Calculated properties

According to G0W0@ωB97X-D3(BJ)//ωB97X-D3(BJ), gaseous GaMe(O2CH) (name: (formato)(methyl)gallium) (remark: not checked against measurements) has a binding energy of occupied level 1 counted down from the HOMO, degenerate levels counted once of 8.0 eV, a binding energy of occupied level 2 counted down from the HOMO, degenerate levels counted once of 10.8 eV, a binding energy of occupied level 3 counted down from the HOMO, degenerate levels counted once of 11.4 eV, a binding energy of occupied level 4 counted down from the HOMO, degenerate levels counted once of 11.7 eV, a binding energy of occupied level 5 counted down from the HOMO, degenerate levels counted once of 13.9 eV and a binding energy of occupied level 6 counted down from the HOMO, degenerate levels counted once of 14.2 eV.

According to G0W0@ωB97X-D3(BJ)//ωB97X-D3(BJ), gaseous SiCl3(OtBu) (name: (tert-butoxy)trichlorosilane) has a binding energy of occupied level 1 counted down from the HOMO, degenerate levels counted once of 11.1 eV, a binding energy of occupied level 2 counted down from the HOMO, degenerate levels counted once of 11.5 eV, a binding energy of occupied level 3 counted down from the HOMO, degenerate levels counted once of 11.7 eV, a binding energy of occupied level 4 counted down from the HOMO, degenerate levels counted once of 12.2 eV, a binding energy of occupied level 5 counted down from the HOMO, degenerate levels counted once of 12.6 eV and a binding energy of occupied level 6 counted down from the HOMO, degenerate levels counted once of 12.8 eV.

According to G0W0@ωB97X-D3(BJ)//ωB97X-D3(BJ), gaseous Mo(CO)5(PH3) (name: pentacarbonyl(phosphine)molybdenum) (remark: not checked against measurements) has a binding energy of occupied level 1 counted down from the HOMO, degenerate levels counted once of 7.9 eV, a binding energy of occupied level 2 counted down from the HOMO, degenerate levels counted once of 8.0 eV, a binding energy of occupied level 3 counted down from the HOMO, degenerate levels counted once of 11.6 eV, a binding energy of occupied level 4 counted down from the HOMO, degenerate levels counted once of 13.5 eV, a binding energy of occupied level 5 counted down from the HOMO, degenerate levels counted once of 14.4 eV and a binding energy of occupied level 6 counted down from the HOMO, degenerate levels counted once of 14.6 eV.

At the G0W0@ωB97X-D3(BJ)//ωB97X-D3(BJ) level, gaseous MnO(OH)2 (name: dihydroxooxomanganese) (remark: not checked against measurements) shows a binding energy of occupied level 1 counted down from the HOMO, degenerate levels counted once of 10.3 eV, a binding energy of occupied level 2 counted down from the HOMO, degenerate levels counted once of 11.0 eV, a binding energy of occupied level 3 counted down from the HOMO, degenerate levels counted once of 11.5 eV, a binding energy of occupied level 4 counted down from the HOMO, degenerate levels counted once of 12.0 eV, a binding energy of occupied level 5 counted down from the HOMO, degenerate levels counted once of 12.2 eV and a binding energy of occupied level 6 counted down from the HOMO, degenerate levels counted once of 12.3 eV.

According to G0W0@ωB97X-D3(BJ)//ωB97X-D3(BJ), gaseous GaH3(thf) (name: trihydrido(tetrahydrofuran)gallium) has a binding energy of occupied level 1 counted down from the HOMO, degenerate levels counted once of 10.1 eV.

According to G0W0@ωB97X-D3(BJ)//ωB97X-D3(BJ), gaseous SnCl4(OMe2) (name: tetrachloro(dimethyl ether)tin) has a binding energy of occupied level 1 counted down from the HOMO, degenerate levels counted once of 11.3 eV.

According to G0W0@ωB97X-D3(BJ)//ωB97X-D3(BJ), gaseous IrMe(CO)4 (name: tetracarbonyl(methyl)iridium) (remark: not checked against measurements) has a binding energy of occupied level 1 counted down from the HOMO, degenerate levels counted once of 8.9 eV, a binding energy of occupied level 2 counted down from the HOMO, degenerate levels counted once of 10.6 eV, a binding energy of occupied level 3 counted down from the HOMO, degenerate levels counted once of 10.6 eV, a binding energy of occupied level 4 counted down from the HOMO, degenerate levels counted once of 13.9 eV, a binding energy of occupied level 5 counted down from the HOMO, degenerate levels counted once of 15.9 eV and a binding energy of occupied level 6 counted down from the HOMO, degenerate levels counted once of 16.2 eV.

At the G0W0@ωB97X-D3(BJ)//ωB97X-D3(BJ) level, gaseous YBr2 (name: yttrium dibromide) (remark: not checked against measurements) shows a binding energy of occupied level 1 counted down from the HOMO, degenerate levels counted once of 6.8 eV, a binding energy of occupied level 2 counted down from the HOMO, degenerate levels counted once of 10.8 eV, a binding energy of occupied level 3 counted down from the HOMO, degenerate levels counted once of 10.9 eV, a binding energy of occupied level 4 counted down from the HOMO, degenerate levels counted once of 11.2 eV, a binding energy of occupied level 5 counted down from the HOMO, degenerate levels counted once of 11.9 eV and a binding energy of occupied level 6 counted down from the HOMO, degenerate levels counted once of 23.2 eV.

According to G0W0@ωB97X-D3(BJ)//ωB97X-D3(BJ), gaseous ReO2Cl2 (name: dichlorodioxorhenium) (remark: not checked against measurements) has a binding energy of occupied level 1 counted down from the HOMO, degenerate levels counted once of 9.3 eV, a binding energy of occupied level 2 counted down from the HOMO, degenerate levels counted once of 12.0 eV, a binding energy of occupied level 3 counted down from the HOMO, degenerate levels counted once of 12.4 eV, a binding energy of occupied level 4 counted down from the HOMO, degenerate levels counted once of 12.6 eV, a binding energy of occupied level 5 counted down from the HOMO, degenerate levels counted once of 13.1 eV and a binding energy of occupied level 6 counted down from the HOMO, degenerate levels counted once of 13.1 eV.

According to G0W0@ωB97X-D3(BJ)//ωB97X-D3(BJ), gaseous InMe(NH3) (name: ammine(methyl)indium) has a binding energy of occupied level 1 counted down from the HOMO, degenerate levels counted once of 6.8 eV.

At the G0W0@ωB97X-D3(BJ)//ωB97X-D3(BJ) level, gaseous Si(SiMe3)Cl2 (name: dichloro(trimethylsilyl)silicon) (remark: not checked against measurements) shows a binding energy of occupied level 1 counted down from the HOMO, degenerate levels counted once of 8.0 eV, a binding energy of occupied level 2 counted down from the HOMO, degenerate levels counted once of 10.2 eV, a binding energy of occupied level 3 counted down from the HOMO, degenerate levels counted once of 10.7 eV, a binding energy of occupied level 4 counted down from the HOMO, degenerate levels counted once of 11.4 eV, a binding energy of occupied level 5 counted down from the HOMO, degenerate levels counted once of 11.5 eV and a binding energy of occupied level 6 counted down from the HOMO, degenerate levels counted once of 11.7 eV.

According to G0W0@ωB97X-D3(BJ)//ωB97X-D3(BJ), gaseous Sc(SH) (name: (sulfanyl)scandium) (remark: not checked against measurements; a ground state's spin is unsure; spin-contaminated) has a binding energy of occupied level 1 counted down from the HOMO, degenerate levels counted once of 6.4 eV, a binding energy of occupied level 2 counted down from the HOMO, degenerate levels counted once of 6.5 eV, a binding energy of occupied level 3 counted down from the HOMO, degenerate levels counted once of 9.4 eV, a binding energy of occupied level 4 counted down from the HOMO, degenerate levels counted once of 10.2 eV, a binding energy of occupied level 5 counted down from the HOMO, degenerate levels counted once of 13.3 eV and a binding energy of occupied level 6 counted down from the HOMO, degenerate levels counted once of 21.2 eV.